First-principles data

## Ta5Co in C2/m
PBEsol results
Debye temperature from elastic constants: 286.3 K

## BaSO$_3$ in #11
PBEsol results
Debye temperature from elastic constants: 330.4 K

## AgPdLu$_2$ in #123
PBEsol results
Debye temperature from elastic constants: 210.7 K

## GaYCO in #166
PBEsol results
Debye temperature from elastic constants: 572.8 K

## Bi$_3$Y$_4$Sb in #65
PBEsol results
Debye temperature from elastic constants: 225.0 K

## InYCu in #194
PBEsol results
Debye temperature from elastic constants: 298.3 K

## NiZrGeSi in #31
PBEsol results
Debye temperature from elastic constants: 368.9 K

## LaRa$_2$AsO$_6$ in #225
PBEsol results
Debye temperature from elastic constants: 379.2 K

## Al$_2$Ag$_2$Mg in #12
PBEsol results
Debye temperature from elastic constants: 271.7 K

## ZnHg$_2$CdS$_4$ in #8
MACE-MPA-0 (machine-learned potential) results
Debye temperature from elastic constants: 198.4 K

## La$_2$AsSe in #166
PBEsol results
Debye temperature from elastic constants: 274.7 K

## Rb2KTlI4 in P2/m
PBEsol results
Debye temperature from elastic constants: 109.2 K

## Li$_2$KP in #166
PBEsol results
Debye temperature from elastic constants: 387.4 K

## As1 Br5 Rb2 in I4mm
PBEsol results
Debye temperature from elastic constants: 130.4 K

## SrVP2O8 in C2/m
PBEsol results
Debye temperature from elastic constants: 522.5 K

## LuTe in P-6m2
PBEsol results
Debye temperature from elastic constants: 236.1 K

## In6P5N in C222
PET-MAD-S 1.6 (machine-learned potential) results
Debye temperature from elastic constants: 300.7 K

## Sr$_4$Sb$_2$O in #107
PBEsol results
Debye temperature from elastic constants: 252.3 K

## InPt$_2$Ti$_2$Sb in #122
PBEsol results
Debye temperature from elastic constants: 291.3 K

## GaCuBeS$_3$ in #8
PBEsol results
Debye temperature from elastic constants: 438.5 K

## Zr2TiPt in P4/mmm
PBEsol results
Debye temperature from elastic constants: 299.4 K

## MgSeO$_4$ in #31
PET-OMAD-S (machine-learned potential) results
Debye temperature from elastic constants: 458.6 K

## AgRu in #123
PBEsol results
Debye temperature from elastic constants: 314.7 K

## CdBeSe$_2$ in #122
PBEsol results
Debye temperature from elastic constants: 277.8 K